At the r²SCAN level, LuTaOs4Sn2 (P4/mmm) shows a shear modulus of 121 GPa and a Young's modulus E of 310 GPa.

According to r²SCAN, In2AuAgTe4 (P-42m) has a shear modulus of 9 GPa and a Young's modulus E of 24 GPa.